Q: What does r2SCAN+rVV10 give for In2Tl3CsI6 in C2/m, No. 12?
A: The ΔE_hull is 52 meV atom⁻¹, the cohesive energy Ec is 2.61 eV per atom, the ρ_calc is 5.48 g/cm³ and the E_form (SOC) is -0.735 eV per atom.

Task: estimate the r2SCAN+rVV10 result for Bi2GaIn2 in Ibam, No. 72.
Answer: density of states at the Fermi energy including spin-orbit interaction 0.41 per eV per atom

Q: What does r2SCAN give for L12 AlHf3?
A: The density of electronic states at εF is 0.80 per eV per atom.

Q: What does r2SCAN give for CoZrY2 in Pnma, No. 62?
A: The ρλ along the worst axis is 27.4 ×10⁻¹⁶ Ω m² and the transport spin polarisation is 1 %.

Task: estimate the r2SCAN+rVV10 result for C9H11N3O2 in Cc, No. 9.
Answer: electron effective mass me* at 15° from c 16 m_e and CB effective mass me* at 15° from the a* direction 34 m_e

Task: estimate the r2SCAN result for ScHf3 in Pmm2.
Answer: density of states at the Fermi energy including spin-orbit interaction 0.66 per eV per atom and atomization energy per atom with SOC 5.52 eV per atom

Q: What does r2SCAN give for Zr5Hf4 in I4/mmm, No. 139?
A: The density of electronic states at εF is 1.37 per eV per atom.

Q: What does r2SCAN give for AlCa3N3 in Cmcm, No. 63?
A: The mean Bader atomic volume of calcium is 13.2 Å3, the mean Bader atomic volume of aluminum is 7.0 Å3 and the mean Bader atomic volume of nitrogen is 21.1 Å3.

Q: What does r2SCAN+U give for Fe2YSr3O8 in Cm, No. 8?
A: The mean Bader atomic volume of strontium is 16.0 Å3, the mean Bader atomic volume of yttrium is 13.2 Å3, the mean Bader atomic volume of iron is 7.0 Å3 and the mean Bader atomic volume of oxygen is 13.6 Å3.

Task: estimate the r2SCAN result for In3Rh2NiZr2Hf in Amm2, No. 38.
Answer: unscreened Drude plasma frequency ħω_p 2.62 eV, lowest bare plasma energy over all polarisations 1.34 eV, lowest plasmon energy ħω_pl 13.88 eV, solar energy absorption of an opaque layer 45 %, visible transmittance T_vis at a film thickness of 10 nm 18 % and width of the hyperbolic frequency range 0.08 eV

Q: What does r2SCAN give for Ta2CaK2O7 in I4/mmm, No. 139?
A: The electron effective mass in the ab plane is 0.31 m_e.

Task: estimate the r2SCAN+U+rVV10 result for CuCs2Br2Cl2 in Cmce, No. 64.
Answer: ΔE_hull 0.0 meV atom⁻¹ and ρ_calc 4.05 g/cm³

Task: estimate the r2SCAN result for DyNiAl4 in Cmcm.
Answer: Dy 5d partial density of states at the Fermi level per eV per Dy atom 0.52, Ni 3d partial density of states at the Fermi level per eV per Ni atom 0.27 and Al 3p partial density of states at the Fermi level per eV per Al atom 0.22

Q: What does r2SCAN+rVV10 give for Mn(C3H6O)2(SCN)2 in P-1, No. 2?
A: The electric field gradient Vzz at S is 20.7 ×10²¹ V/m², the ηQ(S) is 0.18, the S quadrupolar coupling constant CQ (absolute value) is 34.7 MHz and the highest zero-field quadrupole resonance frequency of the S nuclei is 17.4 MHz.

Task: estimate the r2SCAN result for Ga2MgSr2 in P4/mbm, No. 127.
Answer: mean Bader atomic volume of strontium 22.1 Å3, mean Bader atomic volume of magnesium 22.6 Å3 and mean Bader atomic volume of gallium 40.3 Å3

Q: What does r2SCAN give for RhLa3Ca in Pm-3m, No. 221?
A: The absorption cross section per unit volume of a small sphere in water from 400 to 700 nm is 26 μm²/μm³ and the absorption cross section per unit volume of a small sphere in water from 700 to 1350 nm is 7.3 μm²/μm³.

Task: estimate the r2SCAN result for La2Rh5Cu2Sb in P4/mbm.
Answer: density of states at the Fermi energy including spin-orbit interaction 0.68 per eV per atom

Q: What does r2SCAN give for Cu2La3Si4 in C2/m, No. 12?
A: The volume per atom is 20.9 Å³/atom.

Task: estimate the r2SCAN+rVV10 result for PuCsBr5 in P-1, No. 2.
Answer: effective valence band density of states (300 K) 9.5e+19 cm⁻³, VB1–VB2 splitting in the spin channel of the VBM 0.00 eV and magnitude of the VBM offset between spin channels 0.25 eV

Task: estimate the r2SCAN+rVV10 result for Y6GeTe2Se3 in C2/m, No. 12.
Answer: ρλ along the worst axis 26.3 ×10⁻¹⁶ Ω m²

Q: What does r2SCAN give for In2ZnSr2 in C2/m, No. 12?
A: The electric field gradient Vzz at Zn is 3.92 ×10²¹ V/m², the ηQ(Zn) is 0.07, the Zn quadrupolar coupling constant CQ (absolute value) is 11.6 MHz and the highest zero-field quadrupole resonance frequency of the Zn nuclei is 3.47 MHz.

Task: estimate the r2SCAN+rVV10 result for USnS4 in C2/m.
Answer: mean Bader atomic volume of uranium 17.9 Å3, mean Bader atomic volume of tin 21.6 Å3 and mean Bader atomic volume of sulfur 29.1 Å3

Q: What does r2SCAN give for La4O8PCl in Pmn21, No. 31?
A: The mean atoms-in-molecules (AIM) charge on La is 2.17 e, the mean atoms-in-molecules (AIM) charge on P is 3.86 e, the mean atoms-in-molecules (AIM) charge on O is -1.46 e and the mean atoms-in-molecules (AIM) charge on Cl is -0.81 e.

Q: What does r2SCAN give for Ba8PtAu2In in P2/m?
A: The shortest Ba–Pt bond length is 3.12 angstrom, the shortest Ba–Au bond length is 3.31 angstrom and the shortest Ba–In bond length is 3.46 angstrom.